At the PBE+D3(BJ) level, a sheet of MoSSe (Pm) (1 layer) shows a hole mass (harmonic mean over directions) of 0.670 m_e.
According to revPBE+D3(BJ), In2AlGaSSe3 (P3m1, #156) (remark: doubtful: it includes the strain energy of another functional's geometry) has an energy of mixing from In2Ga2SSe3 and In2Al2SSe3 in the P3m1 structure of -9.566 meV/atom.
At the vdW-DF-cx level, the (0001) face of Cu3Sn (P63/mmc, #194) (4.2 Å thick) (remark: doubtful: it includes the strain energy of another functional's geometry) shows a surface energy of 1.26 J/m².
According to DFT (PBE), Hf substituting for Ta (site 2 of 2) in Ti2NbTa2C5 (R3m) (16.7% Hf) has a lattice constant a of 3.142 Å, a lattice constant c of 38.33 Å, a mean distance from the doped site to its 6 nearest neighbours of 2.258 Å and a change in volume per atom of 0.704 %.
At the HSE06@PBE level, the (11-20) surface of PbSnO2 (R3m) (7.6 Å film) shows an electron affinity of 3.12 eV.
According to MACE-MPA-0 (machine-learned potential), Co9Pd5 (P3m1, #156) has an energy of formation of 0.08 eV per atom.
At the DFT (PBEsol) level, AuInSn (R-3m, #166) shows a volume of 24.0 Å³ per atom.
At the DFT (PBE) level, a Fe-on-Mn substitution (Fe_{Mn}) in Mn2Co4TlGa (R-3m, #166) (substituted fraction x = 1/8) shows a lattice constant a of 4.146 Å, a lattice constant c of 20.64 Å, a mean distance from the doped site to its 14 nearest neighbours of 2.718 Å and a change in volume per atom of 0.052 %.
According to DFT (PBE), a Re-on-W substitution (Re_{W}) (site 3 of 4) in W2S3Se (Pmm2, #25) (substituted fraction x = 1/8) (remark: doubtful: it includes the strain energy of another functional's geometry) has a substitution energy of 1.84 eV.
According to DFT-LDA, Fe (Fm-3m) (remark: doubtful) has a density of states within about 0.4 eV of the Fermi level of 1.631 states/eV per atom.
According to WC, ScInN2 (C2/m, #12) (remark: doubtful) has a hole mass (harmonic mean over directions) of 0.580 m_e.
According to HSE06@PBE, the (100) surface of ZrGeO4 (C2/m) (16.9 Å film) has an ionization potential of 8.07 eV.
According to DFT-LDA, a freestanding sheet of BiSbSeTe2 (C2/m, #12) (1-layer-thick film) has an electron affinity of 4.62 eV.
At the RPBE level, MgZnGe2O6 (R3, #146) shows an energy of formation of -1.66 eV per atom.
At the r2SCAN meta-GGA level, GaAl2AsSb2 (Cm, #8) shows a lattice constant a of 7.352 Å, a lattice constant b of 12.74 Å and a lattice constant c of 4.255 Å.
Experimentally, YOs2 (P63/mmc) has a = 5.303, c = 8.786 Å (MgZn2 type). At the r2SCAN meta-GGA level, C14 YOs2 shows a lattice constant a of 5.267 Å and a lattice constant c of 8.931 Å.